r2SCAN+rVV10 predicts that the reaction GaCl2* + H* → GaCl* + HCl(g) (elimination from an adsorbed fragment; the group's Cl leaves with the other site's H) at two bonded surface atoms (Al-H and N-GaCl2) on (101̄0) face of AlN, otherwise bare (cell area 1.23 nm²) (remark: the surface rearranged as it relaxed) has an outward dipole moment change Δμ per cell after the reaction step, relative to the surface before it, excluding any gas-phase product of 0.01 e Å.
r2SCAN+rVV10 predicts that the reaction BCl* → B* + Cl* (decomposition of an adsorbed fragment; the group's Cl moves to a surface Ge atom that is two bonds from its site) bridging the two atoms of one dimer (Ge and Ge) on Si(001)-2×1 topped by a layer of Ge and otherwise clean (cell area 2.36 nm²) (remark: the reference surface isn't in its lowest form) has a change in outward dipole moment per cell from the initial surface to the transition state of -0.22 e Å, a Hirshfeld partial charge of the reacting Ge at the TS of 0.09 e, a Hirshfeld partial charge of the reacting B at the TS of -0.05 e and a Hirshfeld partial charge of the reacting Cl at the TS of -0.12 e.
r2SCAN+rVV10 predicts that the etch step (*O)3SiF + ClF3(g) → (*O)2SiF2 + *OClF2 (ClF3 breaking the Si-O back bond) on (101)-oriented SiO₂ in the alpha-cristobalite phase with 4.9 surface F atoms per nm² (cell area 1.63 nm²) has an outward dipole moment of the cell with the products adsorbed, relative to the unreacted surface of -0.01 e Å.
r2SCAN+rVV10 predicts that the etch step (*Si)(*SiH)2Si• + CH3F(g) → (*Si)(*SiH)2SiF + CH3(g) (the dangling bond taking F from CH3F) on Si(110), with one H on each top Si atom (1.25 nm² cell) has a change in outward dipole moment per cell from the initial surface to the transition state of 0.34 e Å, a Hirshfeld charge of the reacting Si in the TS of 0.08 e, a Hirshfeld charge of the reacting C in the TS of -0.01 e, a Hirshfeld charge of the reacting F in the TS of -0.12 e and an outward surface dipole change per cell from before to after the step, with any gas-phase product removed of -0.09 e Å.
r2SCAN+rVV10 predicts that the reaction O-H* + MoO2Cl2 → O-MoO2Cl* + HCl (first ligand exchange) on hydroxylated HfO₂(1̄11) of the monoclinic phase, with 2.3 terminal and 2.3 bridging OH groups and 2.3 H₂O per nm² (cell area 1.31 nm²) (remark: other bonds change too; the saddle covers only part of the step) has a change in outward dipole moment per cell from the initial surface to the transition state of -0.71 e Å.
r2SCAN+rVV10 predicts that the etch step (*Ge)SiH2(OH) → *GeH + SiH(OH)(g) (SiH(OH) leaving) on Ge(111) with a monolayer of H (one on each outermost Ge atom) (cell area 1.25 nm²) has an outward surface dipole change per cell from before to after the step, with any gas-phase product removed of 0.10 e Å.
r2SCAN+rVV10 gives the etch step (*N)2(*NH)Si(SH) + HCl(g) → (*N)2(*NH)SiCl + H2S(g) (HCl replacing SH) on β-Si₃N₄(0001) slab capped with 6.0 NH₂/nm² and 6.0 NH/nm² (cell area 1.50 nm²) an outward surface dipole change per cell from before to after the step, with any gas-phase product removed of 0.03 e Å.
r2SCAN+rVV10 predicts that the etch step *InF + HF(g) → *InF-F + H (on 1 As) (HF splitting its H-F bond; once the site has reacted with 1 HF) on bare In₀.₅Ga₀.₅As(110) slab (cell area 1.46 nm²) (remark: the alloy is an ordered stand-in; the saddle covers only a later part of the step) has a change in outward dipole moment per cell from the initial surface to the transition state of -0.02 e Å.
r2SCAN+rVV10 gives the reaction TiCl4 → TiCl3* + Cl* (dissociative adsorption) on bare Cu2O(111) (cell area 1.24 nm²) (remark: other bonds change too) a change in outward dipole moment per cell from the initial surface to the transition state of -0.14 e Å and a Δμz (outward), adsorbed-product state minus pre-step surface of -0.07 e Å.
r2SCAN+rVV10 predicts that the reaction OH* + N2H4 → NHNH2* + H2O (surface group's replacement) on hydroxylated Y₂O₃(111) (bixbyite) with 3.1 μ-OH per nm² (cell area 1.94 nm²) has an outward dipole moment change Δμ per cell after the reaction step, relative to the surface before it, excluding any gas-phase product of 0.13 e Å.
r2SCAN+rVV10 gives the etch step CF3I(g) → CF3 (on 1 Al and 1 O) + I (on 2 Al) (CF3I breaking its C-I bond) on clean (11̄02) face of α-phase Al₂O₃ (cell area 1.22 nm²) an outward dipole moment of the cell with the products adsorbed, relative to the unreacted surface of -0.38 e Å.
r2SCAN+rVV10 gives the etch step COF2(g) → COF (on 1 As) + F (on 1 Ga) (COF2 breaking its C-F bond) on bare GaAs(110) slab (cell area 1.35 nm²) (remark: the saddle covers only a later part of the step) a change in outward dipole moment per cell from the initial surface to the transition state of -0.17 e Å.
r2SCAN+rVV10 predicts that a neutral Bi atom on Si's site in H-terminated Si(001)-(2×1) under −3.0% biaxial strain (cell area 2.22 nm²) has a change in the cell's outward dipole (with Bi in the second atomic layer, from the slab with Bi in the ninth atomic layer) of 0.19 e Å and a change in the cell's outward dipole (with Bi in the top atomic layer, without that site's H, from the slab with Bi in the ninth atomic layer) of 0.11 e Å.
r2SCAN+rVV10 gives the etch step Br2(g) → Br (on 1 As) + Br (on 1 In) (Br2 breaking its Br-Br bond) on bare InAs(110) slab (cell area 1.57 nm²) (remark: the saddle may be that of another motion) a change in outward dipole moment per cell from the initial surface to the transition state of -0.37 e Å.
r2SCAN+rVV10 gives the reaction Si2H6(g) → SiH3* + SiH3* (dissociative adsorption; SiH3 goes to the Ga atom and SiH3 to the P atom) at the two atoms of one dimer (bare Ga and bare P) on clean GaP(001)-2×4 with mixed dimers (cell area 2.36 nm²) a change in outward dipole moment per cell from the initial surface to the transition state of -0.35 e Å, a Hirshfeld partial charge of the reacting Ga at the TS of 0.11 e and a Hirshfeld partial charge of the reacting P at the TS of -0.10 e.
r2SCAN+rVV10 gives the etch step *Ga + *NH2 + HF(g) → *Ga-F + NH3(g) (HF turning NH2 into NH3; once the site has reacted with 1 HF) on GaN(101̄0) with all outermost Ga and N atoms singly capped by F and H respectively (cell area 0.99 nm²) an outward surface dipole change per cell from before to after the step, with any gas-phase product removed of 0.02 e Å.